Computed values

## amorphous GaF3, reaction Ga* + 3 F* + 2 NH3(g) → Ga vacancy + GaF3(NH3)2(g) at a top Ga atom (originally bonded to 5 F), 1.39 nm² cell
HSE06-D3(BJ)//r2SCAN+rVV10 results
remark: not checked against measurements; one site of one small amorphous model
overall reaction energy, normalized per atom removed: 0.21 eV

## ZrF4 (bulk) (space group C2/c), etch reaction ZrF4(s) + 2 PEt3(g) → ZrF4(PEt3)2(g)
r2SCAN+rVV10 results
overall reaction energy, normalized per atom removed: 0.73 eV

## HfF4(-111) surface, reaction Hf* + 4 F* + 3 Zn(C2H5)2(g) → Hf vacancy + HfF(C2H5)3(g) + 3 ZnF(C2H5)(g) at a top Hf atom (originally bonded to 6 F), 1.78 nm² slab cell
r2SCAN+rVV10 results
remark: this method missed its lab check on which materials etch
overall reaction energy, normalized per atom removed: 6.47 eV

## FeCl2(10-14) surface, reaction Fe* + 2 Cl* + 2 CO(g) → Fe vacancy + FeCl2(CO)2(g) at a top Fe atom (originally bonded to 5 Cl), 1.50 nm² slab cell
rev-vdW-DF2//r2SCAN+rVV10 results
remark: not checked against measurements; includes a rearrangement of the surface; its electronic state is in doubt; the vacancy's form may be peculiar to r2SCAN+rVV10
overall reaction energy, normalized per atom removed: -0.35 eV